{"compound": "Pa2PrO6", "space_group": "Immm, #71", "method": "HSE06", "remark": "4f levels left out", "theoretical VBM–CBM gap [eV]": 0.0}
{"compound": "NdBN", "space_group": "Cmcm, #63", "method": "r2SCAN", "remark": "4f levels left out", "theoretical VBM–CBM gap [eV]": 0.0}
{"compound": "BiAl7Ga8As8P8", "space_group": "P1, #1", "method": "r2SCANh", "theoretical VBM–CBM gap [eV]": 0.9}
{"compound": "IrNi31Mo16", "space_group": "Fmm2, #42", "method": "PBEsol", "theoretical VBM–CBM gap [eV]": 0.0}